Formula, System, Theory, Remark, Result
"InGaZnO4 (amorphous, low density, 5.53 g/cm³)", "O atom (neighbours Ga at 1.89 Å (which has 5 O), Zn at 2.02 Å (4 O), In at 2.04 Å (5 O)), defect-free quenched configuration #7", LAK ΔSCF on r2SCAN geometries, not checked against measurements; a learned potential made the glass, XPS chemical shift ΔEb of the O 1s level relative to its mean in the defect-free film -0.02 eV
a-SiO2 (4.1 Si-CH3/nm²), "O atom (in O4Ru; bonded to Ru; one of 2 alike) of reacted RuO4 (turned into CH3O4Ru (with CH3 from the slab, on Si)), adsorbate coverage of 0.69 per nm²", PBEsol ΔSCF on r2SCAN+rVV10 geometries, "not checked against measurements; one small patch, and a learned potential made the glass; other products may be lower; less sure, as electrons probably drifted into a level that the hole pulls down", "EB(O 1s) − EB(O 1s, O bonded to Ru in RuO4 gas) -2.37 eV"
zinc(II) oxide (ZnO), "substitutional Cu on the Zn site adjacent to a vacancy on the O sublattice, charge +1, atom: O with 4 Zn at 1.90 to 2.01 Å, 3.2 Å from the defect", HSE06 ΔSCF on r2SCAN geometries, such values missed their lab check, O 1s core-level shift relative to the perfect crystal 0.69 eV
amorphous form of Ga2O3, "O atom (neighbours Ga at 1.85 Å (which has 4 O), Ga at 1.86 Å (4 O), Ga at 1.88 Å (4 O)), defect-free quenched configuration #2", HSE06 ΔSCF on r2SCAN geometries, not checked against measurements; a learned potential made the glass, XPS chemical shift ΔEb of the O 1s level relative to its mean in the defect-free film 0.38 eV
amorphous 1:2:1 indium-gallium-zinc oxide, "O atom (neighbours Ga at 1.83 Å (which has 4 O), Ga at 1.90 Å (4 O), Zn at 2.08 Å (4 O); 2.48 Å from the defect) at an O vacancy (charge +2; the missing O was bonded to 1 In, 2 Ga and 1 Zn; nearest metals Ga at 2.4 Å, Zn at 2.5 Å, In at 2.5 Å, Ga at 2.8 Å and Ga at 3.6 Å)", r2SCAN ΔSCF, "not checked against measurements; a learned potential made the glass; without the cell's charged background, about 0.2 eV higher per unit of positive charge", XPS chemical shift ΔEb of the O 1s level relative to its mean in the defect-free film 0.45 eV
alpha-aluminum oxide, "substitutional Cl on the O site adjacent to a vacancy on the Al sublattice, charge -2, atom: O with 3 Al at 1.76 to 1.83 Å, 2.1 Å from the defect", PBEsol ΔSCF on r2SCAN geometries, such values missed their lab check, O 1s core-level shift relative to the perfect crystal -2.07 eV
SiO2 on (001) silicon under 1.5% in-plane biaxial compression, "O atom (bonded to 2 Si at 1.61 to 1.68 Å with an angle of 131°; 3.1 Å from the defect's centre; 1.5 Å into the amorphous SiO2 from the interface) at a Si dangling bond (backed by three Si, a centre of the Pb family) (charge -1; 0.7 Å into the Si from the interface) in a stack", HSE06 ΔSCF, atoms' shifts narrowly missed their lab check; one small model of the interface, oxygen 1s binding energy minus its average over the interior of the amorphous SiO2 lacking the defect -1.53 eV
SiO2/4H-SiC stack with (0001) and (000-1) interfaces, O atom (bonded to 2 Si at 1.65 to 1.66 Å with an angle of 121°; 2.8 Å from the defect's centre; 1.0 Å into the amorphous SiO2 from the interface at the Si face (0001) of 4H-SiC) at an O dangling bond (backed by one Si) with F in place of the O (charge 0; 3.3 Å into the amorphous SiO2 from the interface at the Si face (0001) of 4H-SiC) in a stack, PBEsol ΔSCF on HSE06 geometries, atoms' shifts narrowly missed their lab check; one small model of the interface, O 1s chemical shift relative to the same atom in the absence of the defect -0.37 eV; initial-state contribution to the O 1s core-level shift relative to the same atom without the defect -0.44 eV; final-state contribution to the O 1s core-level shift relative to the same atom without the defect 0.07 eV
"HfO2 (monoclinic, (001) orientation) on SiO2 (amorphous)", O atom (bonded to 1 Si at 1.63 Å and 2 Hf at 2.02 to 2.35 Å; 3.3 Å from the defect's centre; at the interface) at an O vacancy (charge -1; spin moment 1 μB; 0.2 Å into the monoclinic HfO2 from the interface) in a stack, r2SCAN ΔSCF on HSE06 geometries, atoms' shifts narrowly missed their lab check; one small model of the interface; the mean of any spin-split line, O 1s chemical shift relative to the same atom in the absence of the defect -0.34 eV